First-principles data

1. BiZr4Te3 (bismuth zirconium telluride) (space group Pmmn): r2SCAN+rVV10 Bi 6s orbital occupancy per atom 1.7, occupied Bi 6s band center relative to the Fermi level -11.11 eV, Bi 6p orbital occupancy per atom 3.5, occupied Bi 6p band center relative to the Fermi level -2.63 eV, Zr 4d orbital occupancy per atom 3.1, occupied Zr 4d band center relative to the Fermi level -2.39 eV
2. LaCu2Zn intermetallic (space group Pnma): r²SCAN Zn 3d orbital occupancy per atom 9.9, occupied Zn 3d band center relative to the Fermi level -7.36 eV
3. NaLi3SiO4 (space group I41/a): r²SCAN Si 3p orbital occupancy per atom 0.9, VBM-referenced center of mass of the occupied Si 3p partial DOS -3.43 eV, O 2p orbital occupancy per atom 5.3, VBM-referenced center of mass of the occupied O 2p partial DOS -1.82 eV
4. Li2ScPuTe4 (space group P2/m): r2SCAN+rVV10 Sc 3d orbital occupancy per atom 1.6, VBM-referenced center of mass of the occupied Sc 3d partial DOS -2.39 eV, Pu 6d orbital occupancy per atom 2.2, Pu 5f orbital occupancy per atom 5.4, VBM-referenced center of mass of the occupied Pu 5f partial DOS -0.86 eV, Te 5s orbital occupancy per atom 1.7
5. C32H32CuN2O10 (space group P-1): r2SCAN+rVV10 N 2p orbital occupancy per atom 3.6, VBM-referenced center of mass of the occupied N 2p partial DOS -5.50 eV, H 1s orbital occupancy per atom 0.6, VBM-referenced center of mass of the occupied H 1s partial DOS -6.11 eV, Cu 3d orbital occupancy per atom 9.3, VBM-referenced center of mass of the occupied Cu 3d partial DOS -2.24 eV
6. Ac4AgO7 (actinium silver oxide) (space group C2/m): r²SCAN Ag 4d orbital occupancy per atom 9.4, occupied Ag 4d band center relative to the Fermi level -4.74 eV, Ac 6d orbital occupancy per atom 1.1, occupied Ac 6d band center relative to the Fermi level -3.03 eV, Ac 5f orbital occupancy per atom 0.4, occupied Ac 5f band center relative to the Fermi level -2.44 eV
7. Hf2Ti4TaNb2 intermetallic (space group P-1): r²SCAN Nb 4d orbital occupancy per atom 4.5, occupied Nb 4d band center relative to the Fermi level -1.77 eV
8. Ba3MgTe2O9 (space group P-3m1): r²SCAN O 2p orbital occupancy per atom 5.1, occupied O 2p band center relative to the Fermi level -4.45 eV
9. CaCd4O5 (space group I4/m): r²SCAN Cd 4d orbital occupancy per atom 9.9, VBM-referenced center of mass of the occupied Cd 4d partial DOS -6.72 eV, O 2p orbital occupancy per atom 5.3, VBM-referenced center of mass of the occupied O 2p partial DOS -1.95 eV
10. Cu6Au2Zn intermetallic (space group C2/m): r²SCAN Cu 3d orbital occupancy per atom 9.8, occupied Cu 3d band center relative to the Fermi level -2.90 eV, Au 5d orbital occupancy per atom 9.8, occupied Au 5d band center relative to the Fermi level -4.88 eV, Zn 3d orbital occupancy per atom 10, occupied Zn 3d band center relative to the Fermi level -7.68 eV
11. AgCrHfS4 (silver chromium hafnium sulfide) (space group P2/m): r²SCAN Ag 4d orbital occupancy per atom 9.8, VBM-referenced center of mass of the occupied Ag 4d partial DOS -3.34 eV, Cr 3d orbital occupancy per atom 4.7, VBM-referenced center of mass of the occupied Cr 3d partial DOS -2.32 eV, Hf 5d orbital occupancy per atom 2.6, S 3p orbital occupancy per atom 4.7
12. ScZr2Zn intermetallic (space group P4mm): r²SCAN Sc 3d orbital occupancy per atom 1.9, occupied Sc 3d band center relative to the Fermi level -1.23 eV, Zr 4d orbital occupancy per atom 3.2, occupied Zr 4d band center relative to the Fermi level -1.38 eV, Zn 3d orbital occupancy per atom 9.9, occupied Zn 3d band center relative to the Fermi level -7.25 eV